First-principles data

monoclinic AgB$_{3}$Pt$_{6}$ (space group Cm) / r2SCAN / cell volume per atom: 14 Å³ per atom